## adsorbed PF5 on bare Cu(111), not dissociated, surface concentration 1.14E14 cm-2
r2SCAN+rVV10 results
shortest adsorbate-surface F(ads)···Cu(surf) contact (non-bonded): 3.05 Å
largest change in P-F bond length on adsorption: 0.007 Å